Calculated properties

At the DFT-LDA level, a neutral Si monovacancy (site 4 of 4) in Ge2Si [No. 156] (36-atom cell, Si-rich growth conditions) (remark: doubtful: it includes the strain energy of another functional's geometry) shows a defect formation energy of 2.3 eV.
According to DFT (PBE), the neutral O self-interstitial in yavapaiite-type BaSnP2O8 (36-atom cell, chemical potentials of the pure elements) has a defect formation energy of 1.8 eV.
At the r2SCAN+rVV10 level, a neutral Se monovacancy (next to 3 Ti) in TiPtSe4 [No. 164] (24-atom cell, chemical potentials of the pure elements) (remark: doubtful: it includes the strain energy of another functional's geometry) shows a defect formation energy of 2.9 eV.
According to DFT (PBE), the neutral N self-interstitial in rock-salt HfN (32-atom cell, N-rich growth conditions) (remark: doubtful) has a defect formation energy of 2.9 eV.
According to DFT (PBEsol), a neutral O monovacancy in AuCuO [No. 67] (24-atom cell, chemical potentials of the pure elements) (remark: doubtful) has a defect formation energy of 0.8 eV.
According to DFT-LDA, a neutral W monovacancy in TaWS4 [No. 187] (24-atom cell, chemical potentials of the pure elements) (remark: doubtful: it includes the strain energy of another functional's geometry) has a defect formation energy of 6.4 eV.
According to DFT (r2SCAN), a neutral Nb vacancy (site 1 of 2) in HfNb2TiSi4 [R3m] (32-atom cell, from the pure elements) has a defect formation energy of 2.2 eV.
According to SevenNet-0 (machine-learned potential), a neutral Zr monovacancy in HfZrO4 [No. 14] (36-atom cell, chemical potentials of the pure elements) has a defect formation energy of 16.0 eV.